GLLB-SC run on Sn₃SiS₄Se₄ (space group P3̄m1) finished: theoretical band gap = 1.08 eV